Computed values

## karrooite (MgTi₂O₅) [Cmcm], V_Ti
HSE06 results
remark: further charges may be stable
transition level above valence band (-1/-2): 2.36 eV
transition level below conduction band (-1/-2): 2.13 eV
transition level above valence band (-2/-4): 2.76 eV
transition level below conduction band (-2/-4): 1.72 eV

## quadruple perovskite SrCu3Fe4O12 [Im-3]
r2SCAN results
volume: 9.7 Å³ per atom